Calculated properties

According to r2SCAN+rVV10, the etch step (*Ge)(*Si)(*SiCl)GeCl + HCl(g) → (*Ge)(*SiCl)GeCl2 + *SiH (HCl breaking the Ge-Si back bond) on chlorine-passivated Si0.5Ge0.5(100)-2×1 surface with a single Cl bonded to every dimer atom (at the Ge that starts bonded to Cl at 2.16, Si at 2.41, Si at 2.47 and Ge at 2.44 Å, whose 2.41 Å bond breaks, 1.22 nm² cell) (remark: this method missed its lab check on barriers; a higher saddle may lie on the way; a lower path may exist; one random arrangement of the alloy; other bonds change too) has an activation barrier (from the adsorbed state) of 1.87 eV, a transition-state energy (relative to the separated reactants) of 1.70 eV and an overall barrier (largest rise from any state to a later one) of 1.87 eV. According to ωB97M-V//r2SCAN+rVV10 with a CCSD(T) cluster correction, the etch step (*Si)2(*SiH)SiH + H2O(g) + H2O(g) → (*Si)(*SiH)SiH(OH) + *SiH + H2O(g) (H2O breaking the Si-Si back bond, with a second H2O as the proton's relay) on Si(100)-(2×1), with one H on each dimer atom (1.18 nm² cell) (remark: r2SCAN+rVV10 missed its lab check on barriers) has an activation barrier (from the adsorbed state) of 2.02 eV, a transition-state energy (relative to the separated reactants) of 1.38 eV, a reverse barrier (from the adsorbed products) of 1.78 eV and an overall barrier (largest rise from any state to a later one, desorption included) of 2.02 eV. According to rev-vdW-DF2//r2SCAN+rVV10, the reaction O-Hf(OEt)3* + H2O → O-Hf(OH)(OEt)2* + EtOH (co-reactant's ligand exchange; following O-H* + Hf(OEt)4 → O-Hf(OEt)3* + EtOH; the grafted Hf is bonded to one O and one OH of the surface) on α-cristobalite SiO2(101) surface with a single-silanol density of 4.9 nm⁻² (A = 1.63 nm² per surface cell) (remark: r2SCAN+rVV10 missed its lab check on barriers) has an activation barrier (from the adsorbed state) of 0.32 eV, a transition-state energy (relative to the separated reactants) of -0.47 eV, a reverse barrier (from the adsorbed products) of 0.16 eV and an overall barrier (largest rise from any state to a later one, desorption included) of 1.21 eV. At the rev-vdW-DF2//r2SCAN+rVV10 level, the reaction H* + H* → H2(g) (recombinative desorption) at two neighbouring top atoms (C-H and C-H) on H-covered 4H-SiC(000-1) (0.98 nm² cell) (remark: r2SCAN+rVV10 missed its lab check on barriers; a spin crossing wasn't calculated) shows an activation barrier of 4.26 eV. According to r2SCAN+rVV10, the etch step *RuOCl2 + *Cl → RuOCl3(g) (the Ru is an adatom, and takes Cl from the terrace) on Ru(0001) with 4.0 Cl per nm² on its terrace (1.01 nm² cell) (remark: not checked against measurements; the saddle may be that of another motion) has an activation barrier of 0.57 eV and a reverse barrier (from the adsorbed products) of 0.15 eV. At the rev-vdW-DF2//r2SCAN+rVV10 level, the reaction O-H* + O-Hf(NMe2)3* → (O)2Hf(NMe2)2* + HNMe2 (later ligand exchange; following O-H* + Hf(NMe2)4 → O-Hf(NMe2)3* + HNMe2; the grafted Hf is bonded to one O and one OH of the surface) on amorphous Ta2O5 with 4.7 OH per nm² (1.27 nm² cell) (remark: r2SCAN+rVV10 missed its lab check on barriers; one patch of a glass that a learned potential made) shows an activation barrier (from the start of the path) of 0.74 eV, a reverse barrier (from the adsorbed products) of 1.20 eV and an overall barrier (largest rise from any state to a later one, desorption included) of 1.62 eV. At the r2SCAN on r2SCAN+rVV10 geometries level, the reaction Si-N + NH3 → Si-NH2 + H-N of one molecule with one Si-N bond in Si3N4 glass (avg. over 3 typical bond sites) (remark: barely checked against measurements; a learned potential made the glass; probably about 0.2 eV too low, to judge by coupled cluster on molecules; many such bonds gave no path; at some sites the attacked bond doesn't fully break; at some sites a higher saddle may lie on the way; at some sites it includes the molecule's move from another atom, where it may react more easily; at some sites the molecule is no longer intact at the start) shows an activation barrier (from the molecule's lowest state beside the bond) of 1.10 eV. According to RPBE//r2SCAN+rVV10, the reaction SiH4(g) → SiH3* + H* (dissociative adsorption; SiH3 goes to the As atom and H to the Si atom) at the two atoms of one dimer (bare Si and bare As) on clean Si(001)-(2×1) surface (A = 2.36 nm² per surface cell) (remark: r2SCAN+rVV10 missed its lab check on barriers) has an activation barrier (from the adsorbed state) of 0.43 eV, a transition-state energy (relative to the separated reactants) of 0.70 eV, a reverse barrier of 1.42 eV and an overall barrier (largest rise from any state to a later one) of 0.70 eV. According to rev-vdW-DF2//r2SCAN+rVV10, the reaction O-H* + InCp → O-In* + CpH (InCp = (cyclopentadienyl)indium) on OH-terminated amorphous Al2O3 (7.2 OH nm⁻²) (A = 1.11 nm² per cell) (remark: r2SCAN+rVV10 missed its lab check on barriers; one patch of a glass that a learned potential made; the adsorbed molecule has a nearly broken bond; the slab has a lower form) has an activation barrier (from the adsorbed state) of 0.83 eV. According to ωB97M-V//r2SCAN+rVV10, the etch step PF3(g) → F (on 1 Hf) + PF2 (on 2 Hf and 1 O) (PF3 breaking its P-F bond) on bare monoclinic HfO2(-111) (1.31 nm² cell) (remark: not checked against measurements; the path starts from an adduct; the saddle covers only a later part of the step) has an activation barrier (from the adsorbed state) of 0.05 eV, a transition-state energy (relative to the separated reactants) of -1.39 eV and an overall barrier (largest rise from any state to a later one) of 0.05 eV.